{"formula": "alpha-Al2O3", "sg": "R-3c", "case": "interstitial C, in its lowest form at each charge", "xc": "HSE06", "remark": "not checked against measurements", "relaxation volume (charge 0) [Å³]": 11.8, "slope of the formation energy with tensile biaxial strain in the (001) plane (charge 0) [meV/%]": -350, "slope of the formation energy with tensile strain under uniaxial stress along [100] (charge 0, minimum over orientations) [meV/%]": -168, "slope of the formation energy with tensile strain under uniaxial stress along [100] (charge 0, maximum over orientations) [meV/%]": -43}
{"formula": "diamond cubic Si", "sg": "Fd-3m", "case": "Au on Si's site next to Te on Si's site, in its lowest form at each charge", "xc": "r²SCAN", "relaxation volume (charge -1, Fermi level at the valence band top) [Å³]": 16.1, "relaxation volume (charge -1, Fermi level at the conduction band bottom) [Å³]": 18.9, "slope of the formation energy with tensile biaxial strain in the (001) plane (charge -1, Fermi level at the valence band top) [meV/%]": -123, "slope of the formation energy with tensile strain under uniaxial stress along [110] (charge -1, Fermi level at the valence band top, minimum over orientations) [meV/%]": -63, "slope of the formation energy with tensile strain under uniaxial stress along [110] (charge -1, Fermi level at the valence band top, maximum over orientations) [meV/%]": -53}
{"formula": "zinc-blende GaAs", "sg": "F-43m", "case": "Ga on As's site next to O on As's site, in its lowest form at each charge", "xc": "HSE06", "relaxation volume (charge -1, Fermi level at the valence band top) [Å³]": -10.8, "relaxation volume (charge -1, Fermi level at the conduction band bottom) [Å³]": -29.7, "slope of the formation energy with tensile biaxial strain in the (001) plane (charge -1, Fermi level at the valence band top, minimum over orientations) [meV/%]": 41, "slope of the formation energy with tensile biaxial strain in the (001) plane (charge -1, Fermi level at the valence band top, maximum over orientations) [meV/%]": 87, "slope of the formation energy with tensile strain under uniaxial stress along [110] (charge -1, Fermi level at the valence band top, minimum over orientations) [meV/%]": -19, "slope of the formation energy with tensile strain under uniaxial stress along [110] (charge -1, Fermi level at the valence band top, maximum over orientations) [meV/%]": 62}
{"formula": "wurtzite GaN", "sg": "P63mc", "case": "Ca on Ga's site next to Ge on Ga's site, in its lowest form at each charge", "xc": "HSE06", "remark": "not checked against measurements", "relaxation volume (charge 0) [Å³]": 9.7, "slope of the formation energy with tensile biaxial strain in the (001) plane (charge 0) [meV/%]": -204, "slope of the formation energy with tensile strain under uniaxial stress along [100] (charge 0) [meV/%]": -69}
{"formula": "TiC", "sg": "Fm-3m", "case": "interstitial P, most stable site, P takes a site of C and pushes that atom out, P next to 1 C and 6 Ti, host C displaced off the lattice sites", "xc": "r²SCAN", "remark": "rough, from a coarse k-mesh", "relaxation volume [Å³]": 16.1}
{"formula": "WC", "sg": "No. 187", "case": "He bound to the W vacancy, He adjacent to 6 C and 8 W", "xc": "r²SCAN", "remark": "rough, from a coarse k-mesh", "relaxation volume [Å³]": -0.6}
{"formula": "InP", "case": "phosphorus–phosphorus defect pair (P_In–P_In), charge-state-specific ground-state geometry", "xc": "DD-r2SCAN", "relaxation volume (charge -2, Fermi level at the valence band top) [Å³]": -11.1, "relaxation volume (charge -2, Fermi level at the conduction band bottom) [Å³]": -39.2, "slope of the formation energy with tensile biaxial strain in the (001) plane (charge -2, Fermi level at the valence band top, minimum over orientations) [meV/%]": -34, "slope of the formation energy with tensile biaxial strain in the (001) plane (charge -2, Fermi level at the valence band top, maximum over orientations) [meV/%]": 193, "slope of the formation energy with tensile strain under uniaxial stress along [110] (charge -2, Fermi level at the valence band top, minimum over orientations) [meV/%]": -37, "slope of the formation energy with tensile strain under uniaxial stress along [110] (charge -2, Fermi level at the valence band top, maximum over orientations) [meV/%]": 119}
{"formula": "beta-Ga2O3", "case": "lithium–sulfur defect pair (Li_Ga–S_O), charge-state-specific ground-state geometry", "xc": "DD-r2SCAN", "remark": "not checked against measurements", "relaxation volume (charge -2, Fermi level at the valence band top) [Å³]": 10.6, "relaxation volume (charge -2, Fermi level at the conduction band bottom) [Å³]": -3.8, "slope of the formation energy with tensile biaxial strain in the (001) plane (charge -2, Fermi level at the valence band top) [meV/%]": -142, "slope of the formation energy with tensile strain under uniaxial stress along [100] (charge -2, Fermi level at the valence band top) [meV/%]": -6}
{"formula": "HfZrO4", "sg": "No. 7", "case": "lanthanum–nitrogen defect pair (La_Hf–N_O), atomically ordered alloy, global-minimum geometry for each charge state q", "xc": "HSE06", "remark": "not checked against measurements", "relaxation volume (charge 0) [Å³]": 14.4, "slope of the formation energy with tensile biaxial strain in the (001) plane (charge 0) [meV/%]": -184, "slope of the formation energy with tensile strain under uniaxial stress along [100] (charge 0) [meV/%]": -91}
{"formula": "TiSi", "sg": "Pnma", "case": "interstitial Ar, most stable site, Ar next to 3 Ti and 1 Si, host Si displaced off the lattice sites", "xc": "r²SCAN", "remark": "rough, from a coarse k-mesh", "relaxation volume [Å³]": 29.1}
{"formula": "4H-SiC", "sg": "No. 186", "case": "sulfur–carbon defect pair (S_C–C_i), charge-state-specific ground-state geometry", "xc": "HSE06", "remark": "not checked against measurements", "relaxation volume (charge +1, Fermi level at the valence band top) [Å³]": 20.8, "relaxation volume (charge +1, Fermi level at the conduction band bottom) [Å³]": 21.2, "slope of the formation energy with tensile biaxial strain in the (001) plane (charge +1, Fermi level at the valence band top) [meV/%]": -741, "slope of the formation energy with tensile strain under uniaxial stress along [100] (charge +1, Fermi level at the valence band top, minimum over orientations) [meV/%]": -395, "slope of the formation energy with tensile strain under uniaxial stress along [100] (charge +1, Fermi level at the valence band top, maximum over orientations) [meV/%]": -134}
{"formula": "c-In2O3", "case": "molybdenum–fluorine defect pair (Mo_In–F_i), charge-state-specific ground-state geometry", "xc": "HSE06", "remark": "not checked against measurements", "relaxation volume (charge +1, Fermi level at the valence band top) [Å³]": 1.2, "relaxation volume (charge +1, Fermi level at the conduction band bottom) [Å³]": 7.1}